Simulation summary

## Cs2NaLaBr4Cl2 in I4/mmm
r2SCAN results
remark: doubtful: the cell and its end members may not have kept one structure
ΔH_mix relative to Cs₂NaLaCl₆ (I4/mmm) and Cs₂NaLaBr₆ (I4/mmm): 1.205 meV atom⁻¹